Calculated properties

| crystal | space group | method | remark | result |
|---|---|---|---|---|
| ScIrSi | Pnma | DFT (r2SCAN) | - | unscreened plasma frequency ω_p from the r²SCAN functional 1.91 eV; r2SCAN resistivity of a square wire of width 8 nm at 300 K 87.9 uOhm cm; r2SCAN electron-phonon resistivity at 77 K in the Ziman approximation 9.61 uOhm cm; τ_Drude (300 K, r2SCAN) 18.0 fs; relative temperature coefficient of the electron-phonon resistivity, d(ln ρ)/dT, at 300 K 0.386 % per K; r2SCAN electrical resistivity anisotropy ratio (max/min) 2.30 |
| BaCd(110) | Pm-3m | r²SCAN+rVV10 | - | electron work function 2.61 eV |
| Cu₂MoO₄(110) | Fddd | r²SCAN+U | perhaps lowered by a distortion | surface energy σ 0.31 J m⁻² |
| Cs₃Tl₇Bi₄ | Immm | r²SCAN+rVV10 | - | volume per atom 36.7 Å³ per atom |
| Mn₂Co₄GaGe | R-3m | DFT (r2SCAN) | - | ρ 8.85 g/cm³; energy relative to the most stable decomposition products -6 meV/atom; cohesive energy per atom 4.27 eV per atom; total DOS at the Fermi energy 0.44 per eV per atom |
| Ca₂Au₆Si₃(01-12) | R-3c | DFT (r2SCAN) | - | electron work function 4.65 eV |
| Ni7Ga | Fm-3m | DFT (r2SCAN) | - | ρ 9.23 g/cm³; energy relative to the most stable decomposition products 17 meV/atom; cohesive energy per atom 4.55 eV per atom; total DOS at the Fermi energy 1.05 per eV per atom |
| Mg₅Ag₂ | Ibam | DFT (r2SCAN) | - | E_form -0.11 eV per atom |